DFT results

Compound; Theory; Result
Si2CN4(100) with an Au(111) overlayer; r2SCAN+rVV10; "shortest film–substrate distance 2.20 Å; interface dipole Δ -0.386 eV"
InAs(100) on top of LaP(100); r2SCAN+rVV10 with HSE06 band edges; "valence band lineup (InAs measured from LaP) 0.239 eV; conduction band lineup (InAs measured from LaP) 0.455 eV"